Calculated properties

LaGeSbO6 [P312]; HSE06; energy of formation -2.23 eV per atom
HfP2O6 [Pa-3, no. 205]; r²SCAN; energy of formation -2.79 eV per atom
Ag2CdSiTe2Se2 [C2, no. 5]; r²SCAN+rVV10; volume 27.9 Å³ per atom
Mg7Ge2Bi2 [P-4m2, no. 115], temperature: 300; Boltzmann equation in PET-MAD, on a structure that the potential relaxed and DFT didn't; mean lattice thermal conductivity at 300 K by the Boltzmann equation in a learned potential 1.43 W/(m K); lattice thermal conductivity in its best direction at 300 K by the Boltzmann equation in a learned potential 1.60 W/(m K); lattice thermal conductivity in its worst direction at 300 K by the Boltzmann equation in a learned potential 1.09 W/(m K); ratio of the best direction's lattice thermal conductivity to the worst's at 300 K by the Boltzmann equation in a learned potential 1.46; mean lattice thermal conductivity with one isotope of each element at 300 K by the Boltzmann equation in a learned potential 1.44 W/(m K); mean width of the phonons, as a share of their frequency, at 300 K by the Boltzmann equation in a learned potential 2.30 %
SrCaIn4Sb2As2 [P21/m]; HSE06+D3; energy of formation -0.61 eV per atom
Ho-Rh-Au compound Ho5RhAu9 [I4mm, no. 107]; r²SCAN; bulk modulus 116 GPa
NdCrB4 [Cmmm], (010) surface; r²SCAN; surface energy 2.40 J/m²
Sc2SbTe [P4/mmm, no. 123]; r²SCAN+rVV10; shear modulus 43 GPa; Young's modulus 107 GPa
sodium indium selenide Na5InSe4 [Pbca, no. 61], temperature: 300; Boltzmann equation in r²SCAN+rVV10; mean width of the phonons, as a share of their frequency, in r2SCAN with dispersion forces at 300 K 2.8 %; share of the lattice thermal conductivity that is tunnelling between modes in r2SCAN with dispersion forces at 300 K 24 %
Mg8GeSb [Pmmm, no. 47], spin-orbit: if heavy; Ziman's formula (on r²SCAN's electron-phonon coupling, with PBEsol's spin-orbit correction); rise of the phonon-limited resistivity with temperature at 300 K in r2SCAN, with any correction for spin-orbit coupling 0.364 % per K
KTaTe2 [P63/mmc]; r²SCAN+rVV10; volume 27.5 Å³ per atom
technetium silicide Tc5Si3 [I4/mcm, no. 140]; r²SCAN; bulk modulus 282 GPa